First-principles data

Q: What does DFT-PBEsol give for rock-salt SrO (Fm3̄m, No. 225) (under biaxial strain of +0.75% in the (001) plane)?
A: The density is 5.063 g/cm³, the nearest-neighbor distance averaged over all atoms is 2.552 Å, the shortest O nearest-neighbour distance is 2.552 Å, the largest O–ligand distance in the first coordination shell is 2.581 Å and the lattice strain perpendicular to the (001) planes is -0.387 %.
When unstrained SrO (cubic, Fm-3m) is measured, the density is 4.99 g/cm³ (single crystal, 300 K).

Task: estimate the DFT-PBEsol result for cubic ordered Zn₀.₇₅Hg₀.₂₅S (P4̄3m, No. 215).
Answer: VRH shear modulus G 27.55 GPa, Hill Young's modulus EH 73.59 GPa, largest normal-mode wavenumber at the simulation cell's Brillouin-zone center 316.0 cm⁻¹, mixing enthalpy with respect to F4̄3m ZnS and F4̄3m HgS 16.21 meV per atom, Poisson's ratio from the Hill-averaged bulk and shear moduli 0.335 and polycrystalline P-wave velocity 4.583 km/s

Task: estimate the DFT-PBEsol result for cubic ZnO (F4̄3m, No. 216).
Answer: lattice thermal conductivity at 300 K, averaged over x, y and z 51.31 W m⁻¹ K⁻¹ and mean phonon thermal conductivity κph at 300 K, excluding phonon-isotope scattering 57.63 W m⁻¹ K⁻¹
Measurements on ZnO (P63mc) find a thermal conductivity of 0.6 W/(cm K).

Task: estimate the DFT-PBEsol result for orthorhombic Ru₂CuAl (Pmm2, No. 25).
Answer: lattice constant a 2.746 Å, b-axis lattice constant 4.156 Å, cell length c 4.598 Å, density 9.261 g/cm³ and nearest-neighbor distance averaged over all atoms 2.586 Å